formula	symmetry	case	functional	result
TiRu4Si2Ge	Pmmm	-	DFT (r2SCAN)	density 9.141 g/cm³; mean distance to the nearest neighbour 2.564 Å; lattice constant a 2.999 Å; lattice constant b 4.184 Å; lattice constant c 8.409 Å; mean distance from Si to its 8 nearest neighbours 2.579 Å
NbSe$_{2}$Br$_{2}$	C2/m, monoclinic	nanosheet, 2-layer-thick film	MS1	calculated smallest direct gap 1.431 eV